DFT results

* AgAu3Sc4O8 (P2/m), (12-1) surface: r²SCAN valence band maximum below the vacuum level 5.20 eV